LAK on r2SCAN geometries predicts that an O atom (bonded to 2 In and 2 Zn at 1.98 to 2.25 Å) in non-crystalline In-Zn oxide of metal composition In:Zn = 1:3 (quenched sample no. 1, free of defects) (remark: such values missed their lab check; a learned potential made the glass) has a C_Q (e²qQ/h) of ¹⁷O of 1.78 MHz.
HSE predicts that Cr3Si-type Mo3Al (r2SCAN-relaxed structure) has an average Fermi velocity of 5.95 ×10⁵ m/s.
r2SCAN on r2SCAN+rVV10 geometries gives intact adsorbed SiF2 on bare Ir(111) slab (surface coverage 0.98 nm⁻²) a work function (WF) of the surface with the adsorbed species of 5.94 eV.
rev-vdW-DF2//r2SCAN+rVV10 gives the reaction MoOF4 → MoOF3* + F* at a full inhibitor layer of acetylacetone (enol) (bound by Hacac → C5H7O2* + ½ H2; 3.4 per nm²), less one molecule per cell, on bare TiN(100) surface (1.78 nm² surface unit cell) (remark: not checked against measurements) a surface reaction barrier starting from the adsorbed state of 0.13 eV.
HSE06 on r2SCAN geometries predicts that an In atom (bonded to 4 O at 2.05 to 2.11 Å) in amorphous In-Ga-Zn oxide (In:Ga:Zn = 1:1:2) (defect-free, quenched sample 3) (remark: such values missed their lab check, which had only other elements; a learned potential made the glass) has a ¹¹⁵In quadrupolar coupling constant C_Q of -161 MHz.
HSE06-D3(BJ)//r2SCAN+rVV10 predicts that the reaction O-H* + RuCpEt(CO)2 → O-RuEt(CO)2* + CpH (RuCpEt(CO)2 = dicarbonyl(cyclopentadienyl)(ethyl)ruthenium) on SiOCH model surface of methylated a-SiO2 (2.8 Si-CH3/nm², 1.4 OH/nm²) (1.45 nm² surface unit cell) (remark: not checked against measurements; one patch of a glass that a learned potential made; the slab may have a lower form) has an energy change of reaction from isolated reactants to adsorbed products of 0.16 eV, a net reaction energy with reactants and products at infinite separation of 1.18 eV and a desorption energy of the gaseous by-product of 1.02 eV.
r²SCAN predicts that the 12 non-hydroxyl O atoms (those within 4 Å of the defect) at interstitial H (charge +1; as a hydroxyl; nearest metals Ga at 2.4 Å, Zn at 2.5 Å, Zn at 2.6 Å, Zn at 3.1 Å and Ga at 3.2 Å) in a-In–Ga–Zn–O with cation ratio In:Ga:Zn = 5:1:3 (remark: not checked against measurements; a learned potential made the glass; includes a lasting rearrangement of the glass; without the cell's charged background, about 0.2 eV higher per unit of positive charge) has an average initial-state O 1s core-level binding energy shift relative to the same atoms in the defect-free structure of -0.01 eV.
r2SCAN+rVV10 gives the reaction Al-N + H2 → Al-H + H-N of one molecule with one Al-N bond in a-AlN (at one 2.04 Å bond picked for a low transition state, with the attacked Al bonded to 4 N, and the leaving N to 4 Al at angles of 87°, 114° and 116° to the bond, at the transition state) (remark: a learned potential made the glass) an imag. freq. (rest of host fixed) of 283 cm^-1, a r(Al_attacked–N_leaving) of 2.85 Å, an interatomic distance from the attacked Al center to the attacking H of the reacting molecule of 1.85 Å, a distance between the attacking H of the molecule and the transferred H of 0.85 Å and an internuclear distance r from the migrating H to the leaving-group N of 1.64 Å.
PBEsol (partly with r2SCAN force constants) + T-matrix and Boltzmann transport gives S on N's site in wurtzite GaN in P63mc (charge +1, no free-carrier scattering, 1e20 defects/cm³, averaged over directions) (remark: the same calculation in r2SCAN missed its lab check on dopants that give free carriers) a lattice thermal conductivity at 300 K with defect scattering from the mass difference only of 216 W/(m K).
HSE06+rVV10 on r2SCAN+rVV10 geometries gives 1T-ZrS2 monolayer, free-standing, with one top-side S point vacancy and one Pd atom (adsorption from the upper side, 47 sheet atoms per supercell) an E_HOMO − E_vac (atom side) of -6.56 eV and a LUMO energy referenced to vacuum at the atom-bearing face of -4.96 eV.
rev-vdW-DF2 gives the reaction MoCl5* + Si* → MoCl4* + SiCl* on Si-terminated tetragonal MoSi2(112) precovered with 16.9 Si per nm² (1.24 nm² surface supercell) (remark: this method missed its lab check on clean surfaces' barriers; the layer has a lower arrangement that the search missed; the surface itself rearranges; the layer rearranges into a lower form than its reference) a transition-state energy relative to that on the clean surface, both referenced to the gas phase of 0.41 eV.
PBEsol ΔSCF on r2SCAN geometries predicts that interstitial O in β-Ga2O3 in C2/m (charge 0, on the O site with 3 Ga at 1.84 to 1.94 Å, atom: O with 3 Ga at 1.84 to 1.92 Å, 2.5 Å from the defect) (remark: such values missed their lab check) has an oxygen 1s core-electron binding energy minus its value at the same site in the defect-free lattice of -0.22 eV and an O 1s core-level binding energy shift relative to the average over O sites in the perfect crystal of -0.44 eV.